The Al 2p3/2 core level of GaAl₃O₆ (P1̄, no. 2) was studied in HSE, where its binding energy below the valence band edge equals 71.23 eV.

Within r²SCAN, Zr₃O₃N₂ (Cm, no. 8) (temperature: 600 K) is found to have a lattice contribution to the thermal conductivity along a within one grain of size 100 nm of 3.2 W/m-K, a b-axis κ_ph within one 100 nm crystallite of 4.4 W/m-K and a c-axis lattice thermal conductivity of a single 100 nm grain of 4.0 W/m-K.

Ta₄Ir₅Sb₅ (I4̄, no. 82) (temperature: 600 K) was studied in r²SCAN, where its ω at 50% κ_ph accumulation (100 nm grains) equals 63 1/cm and its ω at 90% κ_ph accumulation (100 nm grains) equals 133 1/cm.

Cu₃Mo₂O₈(OH)₂ (P1̄, no. 2) (temperature: 300 K) was studied in r²SCAN, where its lattice heat conductivity equals 2.4 W/m-K, its phonon thermal conductivity of the isotopically pure crystal equals 2.4 W/m-K, its lattice thermal conductivity κ_L for 100 nm grains equals 2.0 W/m-K, its phonon thermal diffusivity D_ph equals 0.99 mm²/s, its isochoric heat capacity Cv equals 2.38 MJ/(m³ K) and its heat-capacity-weighted anharmonic linewidth-to-frequency ratio in percent equals 3.7.

Within r2SCAN + spin-orbit coupling, cuprostibite (dicopper antimonide) (remark: The undoped crystal's own electrons and holes change the coefficient by 10 μV/K or more up to 10²¹ per cm³ at 300 K, up to 10²¹ at 600 K and up to 10²¹ at 900 K, and the second set's often at heavier doping and lower temperature too. Those values hang on the overlap, and on giving electrons and holes the same relaxation time. r2SCAN can close a real gap) is found to have an intrinsic S at room temperature (DOS scattering model) of 4 μV/K, an intrinsic S at T = 600 K (DOS scattering model) of 4 μV/K and an intrinsic S at T = 900 K (DOS scattering model) of 5 μV/K.

Within r²SCAN, monoclinic samarium oxymolybdate is found to have a u_rms(Sm) along a at 298 K of 0.072 Å, an rms displacement of Sm along the b axis at 298 K of 0.070 Å, a u_rms of Sm along c at 298 K of 0.068 Å, a u_rms(Mo) along a at 298 K of 0.067 Å, an rms displacement of Mo along the b axis at 298 K of 0.070 Å and a u_rms of Mo along c at 298 K of 0.066 Å.

Sr2NbMoO6 (C2/m) was studied in r2SCAN+U and HSE06, where its max. polar LO freq. equals 734 1/cm.

Within r2SCAN + spin-orbit coupling, BaPd (Cmcm, no. 63) (remark: The undoped crystal's own electrons and holes change the coefficient by 10 μV/K or more up to 10²⁰ per cm³ at 300 K, up to 10²¹ at 600 K and up to 10²¹ at 900 K, and the second set's often at heavier doping and lower temperature too. Those values hang on the overlap, and on giving electrons and holes the same relaxation time) is found to have an intrinsic conductivity per unit relaxation time (σ/τ) at room temperature of 46 ×10¹⁸ per Ω m s, an intrinsic conductivity per unit relaxation time (σ/τ) at T = 600 K of 53 ×10¹⁸ per Ω m s and an intrinsic conductivity per unit relaxation time (σ/τ) at T = 900 K of 65 ×10¹⁸ per Ω m s.

CB electrons in MgTiN₂ (Pnma, no. 62) was studied in r2SCAN + spin-orbit coupling (remark: The undoped crystal's own electrons and holes change the coefficient by 10 μV/K or more up to 10¹⁸ per cm³ at 900 K, and the second set's often at heavier doping and lower temperature too. Those values hang on the gap, and on giving electrons and holes the same relaxation time. r2SCAN usually makes a gap too narrow. HSE06 gives these bands a gap of 1.65 eV), where its peak relaxation-time-normalized power factor at room temperature equals 6.5 ×10¹⁰ W/(m K² s), its peak relaxation-time-normalized power factor at 600 K equals 16 ×10¹⁰ W/(m K² s) and its peak relaxation-time-normalized power factor at 900 K equals 27 ×10¹⁰ W/(m K² s).

Within r²SCAN, BaCaGe (Pnma, no. 62) (temperature: 600 K) is found to have a frequency below which phonons contribute 50% of κ_L of 28 1/cm and a frequency below which phonons contribute 90% of κ_L of 89 1/cm.

Within r2SCAN + spin-orbit coupling, CB electrons in Sr₂Zn₂As₃ (C2/m, no. 12) (remark: The undoped crystal's own electrons and holes change the coefficient by 10 μV/K or more up to 10¹⁹ per cm³ at 600 K and up to 10²⁰ at 900 K, and the second set's often at heavier doping and lower temperature too. Those values hang on the gap, and on giving electrons and holes the same relaxation time. r2SCAN usually makes a gap too narrow. HSE06 gives these bands a gap of 0.65 eV) is found to have a peak relaxation-time-normalized power factor at room temperature of 6.9 ×10¹⁰ W/(m K² s), a peak relaxation-time-normalized power factor at 600 K of 14 ×10¹⁰ W/(m K² s) and a peak relaxation-time-normalized power factor at 900 K of 17 ×10¹⁰ W/(m K² s).

Within HSE06 + spin-orbit coupling, mobile holes (h⁺) in Na₂BO₂(OH) (Pnma, no. 62) is found to have a thermopower at room temperature for a doping level of 1e+18 cm⁻³ of 727 μV/K, a thermopower at room temperature for a doping level of 1e+19 cm⁻³ of 528 μV/K, a thermopower at room temperature for a doping level of 1e+20 cm⁻³ of 332 μV/K and a thermopower at room temperature for a doping level of 1e+21 cm⁻³ of 149 μV/K.